With GGA-PBEsol, we obtain for Ru2Ga3 (I4/mmm, No. 139) (using the Ru2Al3 cell parameters) a product of resistivity and electron mean free path along the c direction of 18.12 10⁻¹⁶ Ω m². Calculations on Hf3TaRh2 (P4/mmm, No. 123) with r²SCAN yield a product of resistivity and electron mean free path along the c direction of 46.42 10⁻¹⁶ Ω m².